LDA gives wurtzite ZnO with Na on 16.7% of the cation sites and B on 16.7% of the cation sites (stress-free, one quasi-random Zn32Na8B8O48 cell) (remark: not checked against measurements) an electromechanical coupling kt² of 10.9 %.
HSE06 gives wurtzite AlN with Sr on 12.5% of the cation sites and Hf on 12.5% of the cation sites (stress-free, one quasi-random Al36Sr6Hf6N48 cell) (remark: the same calculation in r2SCAN+rVV10 missed its lab check) an electromechanical coupling kt² of 6.3 %.